First-principles data

B3LYP-D4/C-PCM with 12 explicit outer waters predicts that aqueous [WCl2(OH)4]²⁻ (octahedral, triplet) has a mean bond length from W to Cl of 2.471 Å, a mean bond length from W to hydroxide of 2.029 Å, a number of hydrogen bonds donated to the outer waters of 3 and a number of hydrogen bonds accepted from the outer waters of 9.